Crystal  Symmetry  Case  Theory  Remark  Result
Ba7Cu8PtSi16O48  P1  -  HSE06  -  mass per unit volume 4.29 g cm⁻³; formation energy with respect to competing phases 23 meV/atom
(001) tetragonal Ta4BeSi3As4 surface  P-42m  -  r2SCAN  -  surface energy σ 0.87 J/m^2
orthorhombic AgTaMoS4  Cmcm  -  r2SCAN+rVV10  -  shear elastic modulus 33 GPa; Young modulus 88 GPa
(10-12) trigonal Ni2In2Sn surface  P3m1  spin-restricted  r2SCAN  -  surface energy σ 0.91 J/m^2
triclinic Mn3PtO4(OH)8  P-1  -  r2SCAN+rVV10  -  magnetic moment 0.00 μB per atom
tetragonal iron antimonate (FeSbO4)  I41md  (100) facet  r2SCAN  -  surface energy σ 1.10 J/m^2
orthorhombic Zn3SeS2  Imm2  start: r²SCAN  GW (G₀W₀@r2SCAN)  -  theoretical electronic band gap 3.27 eV
Pr2SeS2  Pnma  -  HSE06+D3  4f levels left out  theoretical electronic band gap 1.06 eV
(102) tetragonal CdZn2BeTe4 surface  I-42m  slab: large  the study of adsorption in HSE06+D4 (starting from r2SCAN+rVV10's structures)  -  energy of adsorption of CO from the D4-corrected HSE06 hybrid functional -0.83 eV
orthorhombic InGaN2  Pmc21  -  r2SCAN+rVV10  -  magnetic moment 0.00 μB per atom
Zr5Ge2  C2/c  (311) surface  r2SCAN  -  electron work function 3.86 eV
SiP2O7  P63/m  -  r2SCAN+rVV10  -  heat of formation -2.54 eV atom⁻¹